monoclinic ZrO₂, H-Y pair (Hᵢ–Y_Zr), charge -1, spin 1/2, about C1 symmetry, nucleus: Zr with 7 O at 2.05 to 2.29 Å, 5.7 Å from the atom with the most spin by r²SCAN on HSE06 geometries (remark: hardly checked against measurements for such a metal; this charge is never the stable one; the orbital term is left out, and may be large; the isotropic part lacks core polarization; in a test radical the isotropic part was over 25% off the all-electron value) => ⁹¹Zr dipolar hyperfine term T (A∥ = a_iso + 2T) 0.44 MHz
HfZrO₄ in #7, Ga-C pair (GaHf–CO), polar orthorhombic phase, Hf and Zr in alternate (001) planes, charge 0, spin 1/2, on the O site with 2 Hf and 1 Zr at a mean 2.11 Å, about C1 symmetry, nucleus: Zr with 7 O at 2.08 to 2.24 Å, 3.1 Å from the atom with the most spin by PBEsol on HSE06 geometries (remark: this charge is never the stable one; the isotropic part lacks core polarization) => ⁹¹Zr dipolar hyperfine term T (A∥ = a_iso + 2T) -2.14 MHz